DFT (r2SCAN) gives amorphous Si0.78La0.22O0.811N0.719 (remark: a learned potential made the glass) a static dielectric constant of 11.018.